Calculated properties

ZrPdAl in P63/mmc by vdW-DF-C09 (remark: doubtful: it includes the strain energy of another functional's geometry) → formation energy from the elements -0.69 eV/atom
WNiPt3 in Cm by SCAN (remark: doubtful: it includes the strain energy of another functional's geometry) → formation energy from the elements -0.32 eV/atom
SrCu3Ag2 in P6/mmm by PBEsol → formation energy from the elements -0.05 eV/atom
LaBiO2S in P3m1 by PBEsol → formation energy from the elements -2.12 eV/atom
Ta5Au in Cmmm by PET-MAD-S 1.6 (machine-learned potential) → formation energy from the elements -0.03 eV/atom
HfRhP in P-62m by r2SCAN → formation energy from the elements -1.25 eV/atom
ordered NaInTe0.5Se1.5 in C2 by r2SCAN → formation energy from the elements -0.94 eV/atom
ordered In0.75Ga0.25Sb in I-42m by MS-PBEl → formation energy from the elements -0.12 eV/atom